Formula & System & Functional & Remark & Result \\
\hline
bare (100) face of TiN & S atom (bonded to C, and to Ti of the surface) of intact adsorbed COS, coverage 0.86 × 10¹⁴ cm⁻² & RPBE ΔSCF on r2SCAN+rVV10 geometries & its lab check passed, but had no case like this & core-level S 2p3/2 binding energy (from the Fermi level, calibrated to one measured line) 161.85 eV \\
SiO2 on the polar faces of 4H-SiC & added S atom (bonded to 1 H at 1.34 Å and 2 Si at 2.27 to 2.42 Å; 1.3 Å into the amorphous SiO2 from the interface at the Si face (0001) of 4H-SiC) at a Si dangling bond (backed by three C) with added SH (charge 0; 0.8 Å into the amorphous SiO2 from the interface at the Si face (0001) of 4H-SiC) in a stack & HSE06 ΔSCF & atoms' shifts narrowly missed their lab check; one small model of the interface & core-level S 2p3/2 binding energy (from the valence band maximum of 4H-SiC, calibrated to one measured line) 161.28 eV \\
bare zinc-blende ZnS(110) & surface S atom (bonded to Zn, and to Si of the adsorbate; 1.8 Å above the adsorbate-free surface's top heavy atom) beside reacted SiCl4 (split into Cl3Si (on S and Zn) and Cl (on Zn)), coverage 0.82 × 10¹⁴ cm⁻² & PBEsol ΔSCF on r2SCAN+rVV10 geometries & its lab check passed, but had no case like this; other products may be lower & core-level S 2p3/2 binding energy (from the vacuum level of the adsorbate-free surface, calibrated to one measured line) 166.99 eV; core-level S 2p3/2 binding-energy shift (relative to the substrate's own line) -0.18 eV \\
bare (110) surface of rutile TiO$_{2}$ & S atom (in SH; bonded to H, and to Ti of the surface; accepting an H bond from O) of the adsorbed product of the step H2S → SH* + H* (H2S dissociates at a bond to H), coverage 0.87 × 10¹⁴ cm⁻² & PBEsol ΔSCF on r2SCAN+rVV10 geometries & its lab check passed, but had no case like this; the product may have lower forms & core-level S 2p3/2 binding energy (from the vacuum level of the adsorbate-free surface, calibrated to one measured line) 167.46 eV \\
adsorbate-free Si(111) (2×2) surface with adatoms and rest atoms & S atom (in C2H5S; bonded to C, and to Si of the surface) of reacted EtSH (split into C2H5S (on Si) and H (on Si)), coverage 0.65 × 10¹⁴ cm⁻² & PBEsol ΔSCF on r2SCAN+rVV10 geometries & its lab check passed, but had no case like this; the real surface's full reconstruction is left out; other products may be lower & core-level S 2p3/2 binding energy (from the vacuum level of the adsorbate-free surface, calibrated to one measured line) 166.82 eV \\
bare (010) face of beta-Ga$_{2}$O$_{3}$ & S atom (bonded to H and C, and to Ga of the surface; donating an H bond to O) of intact adsorbed EtSH, coverage 0.73 × 10¹⁴ cm⁻² & HSE06 ΔSCF on r2SCAN+rVV10 geometries & its lab check passed, but had no case like this; the surface is metastable, as it has a lower form; at best metastable, as a reacted form is lower & core-level S 2p3/2 binding energy (from the vacuum level of the adsorbate-free surface, calibrated to one measured line) 169.74 eV \\
bare monoclinic HfO2(-111) & S atom (in F3S; bonded to 3 F, and to O of the surface) of reacted SF4 (split into F3S (on Hf and O) and F (on Hf)), coverage 0.76 per nm² & r2SCAN ΔSCF on r2SCAN+rVV10 geometries & its lab check passed, but had no case like this; other products may be lower; less sure, as electrons probably drifted into a level that the hole pulls down & core-level S 2p3/2 binding energy (from the vacuum level of the adsorbate-free surface, calibrated to one measured line) 174.60 eV \\
silanol-terminated α-quartz SiO$_{2}$(0001) slab (geminal SiOH: 9.7 nm⁻²) & S atom (bonded to O of the surface; accepting an H bond from O) of adsorbed atomic S, coverage 0.70 × 10¹⁴ cm⁻² & HSE06 ΔSCF on r2SCAN+rVV10 geometries & its lab check passed, but had no case like this; at best metastable, as a reacted form is lower & core-level S 2p3/2 binding energy (from the vacuum level of the adsorbate-free surface, calibrated to one measured line) 168.14 eV \\